Computed values

| Crystal | Space group | Functional | Heat of formation [eV atom⁻¹] |
|---|---|---|---|
| sodium lithium lead sulfide (NaLiPb₂S₃) | Cm | DFT (LDA) | -0.9 |